First-principles data

r2SCAN+rVV10 gives Sr2HgAs2 (Cmc21) a net magnetic moment μ of 0.00 Bohr magnetons per atom.

r2SCAN predicts that niccolite (AsNi) has a net magnetic moment μ of 0.00 Bohr magnetons per atom.

optB86b-vdW predicts that Br3InK (R-3) has a net magnetic moment μ of 0.00 Bohr magnetons per atom.

r2SCAN+rVV10 gives K4Hg3Sn3F18 (P-3) a net magnetic moment μ of 0.00 Bohr magnetons per atom.

r2SCAN predicts that LiCaAl6 (Fm-3m) has a net magnetic moment μ of 0.00 Bohr magnetons per atom.

r2SCAN+rVV10 gives In2S3 (Ia-3) a net magnetic moment μ of 0.00 Bohr magnetons per atom.

r2SCAN+rVV10 gives ordered La3In0.5Ga0.5 (P-6m2) a net magnetic moment μ of 0.00 Bohr magnetons per atom.

r2SCAN gives Ag2KS4Ta (I-42m) a net magnetic moment μ of 0.00 Bohr magnetons per atom.

r2SCAN+rVV10 gives Ba4Br3Cl3O (P6_3mc) a net magnetic moment μ of 0.00 Bohr magnetons per atom.

r2SCAN predicts that BiPd2Pr (Fm-3m) (remark: 4f moments left out) has a net magnetic moment μ of 0.00 Bohr magnetons per atom.

PBEsol gives Cl3Li2Na (Cmc2_1) a net magnetic moment μ of 0.00 Bohr magnetons per atom.

r2SCAN predicts that SrTeO3 (R3m) has a net magnetic moment μ of 0.00 Bohr magnetons per atom.

r2SCAN+rVV10 gives K2MgH2F2 (I4/mmm) a net magnetic moment μ of 0.00 Bohr magnetons per atom.

PBEsol predicts that Ca2PdH4 (I4/mmm) has a net magnetic moment μ of 0.00 Bohr magnetons per atom.

r2SCAN predicts that Cl3InMg (Pm-3m) has a net magnetic moment μ of 0.00 Bohr magnetons per atom.

PBEsol predicts that RaMg (Pm-3m) has a net magnetic moment μ of 0.00 Bohr magnetons per atom.

r2SCAN predicts that Pd2Be (I4/mmm) has a net magnetic moment μ of 0.00 Bohr magnetons per atom.

r2SCAN predicts that AgBiCl2S (Cmcm) has a net magnetic moment μ of 0.00 Bohr magnetons per atom.

r2SCAN predicts that BeIn2F4 (P21/m) has a net magnetic moment μ of 0.00 Bohr magnetons per atom.

r2SCAN+rVV10 predicts that B7H8Li2N5 (P1) has a net magnetic moment μ of 0.00 Bohr magnetons per atom.

r2SCAN gives PTaV (Pnma) a net magnetic moment μ of 0.00 Bohr magnetons per atom.

r2SCAN predicts that InThTe (P4/nmm) has a net magnetic moment μ of 0.00 Bohr magnetons per atom.

r2SCAN+D4 gives ordered CuI0.5Br0.5 (P3m1) a net magnetic moment μ of 0.00 Bohr magnetons per atom.

r2SCAN+rVV10 predicts that C2SiTa (P3m1) has a net magnetic moment μ of 0.00 Bohr magnetons per atom.

HSE06 predicts that NaYTe2 (R-3m) has a net magnetic moment μ of 0.00 Bohr magnetons per atom.

r2SCAN+rVV10 predicts that Li2Mg2In3P5 (I-4m2) has a net magnetic moment μ of 0.00 Bohr magnetons per atom.

r2SCAN+rVV10 predicts that CdCs2GeTe4 (I-42m) has a net magnetic moment μ of 0.00 Bohr magnetons per atom.

rev-vdW-DF2 gives Br2PtSr2 (R-3m) a net magnetic moment μ of 0.00 Bohr magnetons per atom.

r2SCAN predicts that H4Li2Na2Pd (I4/mmm) has a net magnetic moment μ of 0.00 Bohr magnetons per atom.

r2SCAN predicts that PtCuAl4 (P4/mmm) has a net magnetic moment μ of 0.00 Bohr magnetons per atom.

r2SCAN+rVV10 gives AuCuTe (F-43m) a net magnetic moment μ of 0.00 Bohr magnetons per atom.

HSE06 gives F6Pb2Ra (P-3m1) a net magnetic moment μ of 0.00 Bohr magnetons per atom.